Calculated properties

Crystal; Case; Method; Remark; Adsorption energy of the intact molecule, negative when bound [eV]
a-SiO2 with a surface OH coverage of 4.1 per nm²; trimethylgallium adsorbed, 1.45 nm² cell; HSE06-D3(BJ)//r²SCAN+rVV10; "not checked against measurements; one patch of a glass that a learned potential made; the slab has a lower form"; -0.73
a-Al2O3 with a surface OH coverage of 7.2 per nm²; ethanol adsorbed, 1.11 nm² cell; HSE06-D3(BJ)//r²SCAN+rVV10; "not checked against measurements; one patch of a glass that a learned potential made; the slab has a lower form"; -1.09
clean W(110); "MoCl5 adsorbed on a full inhibitor layer of (dimethylamino)trimethylsilane (bound by SiMe3(NMe2) → SiC5H14N* + ½ H2; 2.0 per nm²), 1.48 nm² cell"; optB88-vdW//r²SCAN+rVV10; "not checked against measurements; the inhibitors move aside, over an unknown barrier"; -5.38
clean Ru(0001); "AlCl3 adsorbed on a full inhibitor layer of butanethiol (bound by BuSH → C4H9S* + ½ H2; 5.7 per nm²), less one molecule per cell,, 1.57 nm² cell"; r²SCAN+rVV10; not checked against measurements; -2.21
a-HfO2 with a surface OH coverage of 6.7 per nm²; MoOCl4 adsorbed, 1.19 nm² cell; rev-vdW-DF2//r²SCAN+rVV10; "not checked against measurements; includes a rearrangement of the surface; one patch of a glass that a learned potential made"; -1.77
amorphous Si3N4 with 4.3 NH2 and 4.3 NH per 100 Å² of surface; "bis(2,4-dimethylpentadienyl)ruthenium adsorbed on a full inhibitor layer of acetylacetone (enol) (bound by Hacac + NH2* → C5H7O2* + NH3; 3.4 per nm²), 1.16 nm² cell"; rev-vdW-DF2//r²SCAN+rVV10; "not checked against measurements; one patch of a glass that a learned potential made; the slab has a lower form"; -0.61
clean Cu(111); "(cyclopentadienyl)tris(dimethylamido)hafnium adsorbed on a full inhibitor layer of HCOOH (bound by HCOOH → CHO2* + ½ H2; 6.7 per nm²), 1.48 nm² cell"; r²SCAN+rVV10; not checked against measurements; -0.95
clean TiN(100); "MoO2Cl2 adsorbed on a full inhibitor layer of butyltrihydroxysilane (bound by Si(nBu)(OH)3 → SiC4H11O3* + ½ H2; 5.6 per nm²), 1.78 nm² cell"; rev-vdW-DF2//r²SCAN+rVV10; not checked against measurements; -0.32
hydroxylated monoclinic ZrO2(-111) with 4.5 bridging OH nm⁻²; "tricarbonyl(trimethylenemethane)ruthenium adsorbed on a full inhibitor layer of bis(dimethylamino)dimethylsilane (bound by SiMe2(NMe2)2 + H* → SiC4H12N* + C2H7N; 2.3 per nm²), 1.33 nm² cell"; optB88-vdW//r²SCAN+rVV10; "not checked against measurements; the reference layer relaxed to a lower form"; -0.50